Simulation summary

Within r²SCAN, Zr₆Ga₂C (P2₁/c) is found to have an average volume of zirconium atoms by Bader partitioning of 18.7 Å3, an average volume of gallium atoms by Bader partitioning of 25.7 Å3 and an average volume of carbon atoms by Bader partitioning of 14.8 Å3.
Within r²SCAN, TaMnRuSi (F4̄3m) is found to have an imaginary part of the interband dielectric function at 0.5 eV of 0.02, an imaginary part of the interband dielectric function at 0.75 eV of 0.16, an imaginary part of the interband dielectric function at 1 eV of 0.47, an imaginary part of the interband dielectric function at 1.25 eV of 2.5, an imaginary part of the interband dielectric function at 1.5 eV of 7.6 and an imaginary part of the interband dielectric function at 2 eV of 17.